Simulation summary

formula & space group & method & result \\
\hline
LaMg4Pd & #51 & r2SCAN & C11 66.8 GPa; C12 42.8 GPa; C13 34.8 GPa; C22 59.5 GPa; C23 38.0 GPa; C33 79.7 GPa \\
Ba2PbPuO6 & #225 & HSE06 & calculated band gap 2.78 eV \\
Ca2Ni2Si & #43 & r2SCAN & perceptual lightness L* 77; a* (CIELAB colour) -2; CIELAB b* 6; C* (CIELAB color) 7 \\
Pt2Ga2Bi & I4/mmm & r2SCAN & nearest-neighbour Pt–Ga distance 2.54 Å; nearest-neighbour Pt–Bi distance 3.11 Å \\
Li2AcBS4 & I-42m & r²SCAN + spin-orbit coupling & SOC-induced valence-band spin splitting 0.00 meV; conduction-band spin splitting 1 meV; conduction-band spin-splitting coefficient α 0.06 eV Å \\
Y3Ag2Al9 & #71 & r2SCAN & principal component of the electric field gradient at the silver site 1.58 ×10²¹ V/m²; silver electric field gradient (EFG) asymmetry parameter 0.21 \\
Ti2P & #189 & r2SCAN & worst-axis ρ_0λ 23.3 ×10⁻¹⁶ Ω m² \\
Fr2LiBr3 & Cmcm & r²SCAN+rVV10 shifted to the HSE06 gap & refractive index n along [100] at λ = 589 nm 1.76; n_b(589 nm) 1.76; refractive index n_c at 589 nm 1.75 \\
Rb2Zn(N3)4 & #29 & r²SCAN + spin-orbit coupling & SOC-induced valence-band spin splitting 0.00 meV; conduction-band spin splitting 0.00 meV \\
Hf2TiN & #71 & r2SCAN & total DOS at the Fermi energy calculated with SOC 0.45 per eV per atom; E_coh (SOC) 6.39 eV/atom \\
TiCuAu2 & #47 & r2SCAN & mean Ti Bader volume 10.4 Å³; mean Cu Bader volume 11.3 Å³; mean Au Bader volume 20.6 Å³ \\
V8N & P42/mnm & r2SCAN & worst-axis ρ_0λ 14.0 ×10⁻¹⁶ Ω m² \\
YRh4Ga2 & #62 & r2SCAN & Bader partial charge averaged over Y sites 1.75 e; Bader partial charge averaged over Rh sites -0.66 e; Bader partial charge averaged over Ga sites 0.44 e \\
Mg3In7 & #12 & r2SCAN & ΔE_f -0.08 eV/atom \\
YIr3B & Pm-3m & r2SCAN & ΔE_f -0.69 eV/atom \\
C16H10AgF6N4O2Sb & #2 & r²SCAN+rVV10 shifted to the HSE06 gap & refractive index at 589 nm in a direction 16° from the a axis 1.51; n(589 nm) at 37° from c 1.86; 589 nm refractive index along an indicatrix axis inclined at 23° to b 1.96 \\
Ba10(PO4)6S & #147 & HSE06 & calculated lowest direct bandgap 4.25 eV; calculated E_g^SOC 4.24 eV \\
NiPd2As4 & #12 & r2SCAN & worst-axis ρ_0λ 18.2 ×10⁻¹⁶ Ω m² \\
RbBiMnI6 & P312 & HSE06 & largest sphere-integrated Mn moment magnitude 4.63 Bohr magnetons \\
MnB2O4 & P21/c & r²SCAN+U & conduction-band effective mass at 6° from [10−1] 5.9 m₀; conduction-band effective mass along b 7.7 m₀; conduction-band effective mass at 6° from [101] 12 m₀ \\
Ag4Te3 & #227 & r²SCAN+rVV10 & Ag 4d projected DOS at the Fermi level (states/eV per Ag atom) 0.068; Te 5s projected DOS at the Fermi level (states/eV per Te atom) 0.006; Te 5p projected DOS at the Fermi level (states/eV per Te atom) 0.31 \\
Ca6Ga2O & #14 & r2SCAN & magnetic moment on the gallium atom 0.19 Bohr magnetons \\
Ca4YMg5 & P4/mmm & r2SCAN & worst-axis ρ_0λ 15.6 ×10⁻¹⁶ Ω m²; spin polarization of the current -6 % \\
C12H8Cl3NO2S & #2 & r²SCAN+rVV10 shifted to the HSE06 gap & refractive index at 589 nm in a direction 52° from the a axis 1.70; 589 nm refractive index along an indicatrix axis inclined at 30° to b 1.87; refractive index at 589 nm in a direction 38° from the a axis 1.95 \\
KReF5 & #15 & r2SCAN & c-axis electron effective mass 0.57 m₀ \\
RaCuScSe3 & Cmcm & r²SCAN+rVV10 & V/N 24.6 Å^3/atom \\
RuSb4 & #15 & HSE06 & calculated band gap 0.34 eV \\
HoPd2Si2 & #139 & r2SCAN & bulk modulus 144 GPa \\
Sr2Ti3O8 & #12 & r²SCAN shifted to the HSE06 gap & refractive index n along [100] at λ = 589 nm 2.00; n_b(589 nm) 2.13; n(589 nm, E ⊥ ab) 2.14 \\
Sc2Zr4In3 & #12 & r2SCAN & Sc 3d projected DOS at the Fermi level (states/eV per Sc atom) 0.80; Zr 4d projected DOS at the Fermi level (states/eV per Zr atom) 0.89; In 5s projected DOS at the Fermi level (states/eV per In atom) 0.022; In 5p projected DOS at the Fermi level (states/eV per In atom) 0.22 \\
BiFe2I8 & #8 & r²SCAN+U+rVV10 & largest spin magnetic moment in an atom-centered sphere 3.80 Bohr magnetons \\
NiRu3As8 & P2/m & r2SCAN & mean Ni Bader volume 11.4 Å³; mean Ru Bader volume 15.6 Å³; mean As Bader volume 17.8 Å³ \\